At the DFT (PBE) level, monoclinic LiSc2NbO6 (Pm) (remark: doubtful: it includes the strain energy of another functional's geometry) shows a ΔEf of -3.0 eV per atom. According to SCAN, AuCuSn2 (Pnnm) (remark: doubtful: it includes the strain energy of another functional's geometry) has a ΔEf of -0.1 eV per atom. At the PBE+D3(BJ) level, monoclinic SnGeSb4Se8 (Cm) shows a ΔEf of -0.3 eV per atom. According to SevenNet-l3i5 (machine-learned potential), orthorhombic In5GaAl2P8 (Fmm2) has a ΔEf of -0.4 eV per atom. According to PBE+D3(BJ), a free-standing 2D crystal of rhombohedral InSe (R3m) (1 layer thick) has a ΔEf of -0.4 eV per atom. At the PET-OMat-S (machine-learned potential) level, orthorhombic HfTiNbN3 (Imm2) shows a ΔEf of -1.5 eV per atom. At the PET-OMat-S+D3(BJ) (machine-learned potential) level, Hf4CP4 (I4/mmm) shows a ΔEf of -0.5 eV per atom. According to DFT (PBEsol), Hf2TiSiO8 (Pm) has a ΔEf of -3.2 eV per atom.